- MgZn₄STe₄ (I4̄, No. 82): DFT (PBEsol) static dielectric constant 10.7
- CaBi₂O₄ (C2/m, No. 12): DFT (r2SCAN) static dielectric constant 26.1
- BaThF₆ (Fm3̄m, No. 225): DFT (r2SCAN) static dielectric constant 5.1
- Al₃GaO₄ (P1, No. 1), under uniaxial strain of -2.4% in the [001] direction: DFT (PBEsol) static dielectric constant 7.3
- YInGa₂N₄ (I4̄, No. 82), under biaxial strain of -1.2% in the (001) plane: DFT (PBEsol) static dielectric constant 12.4
- Cs₂MgBr₄ (I4/mmm, No. 139): DFT (r2SCAN) static dielectric constant 7.1
- BAl2As2Sb (Pm): DFT (PBEsol) (remark: doubtful) static dielectric constant 12.4
- Ba2MgMoO6 (Fm-3m): r²SCAN+D3(BJ) static dielectric constant 21.7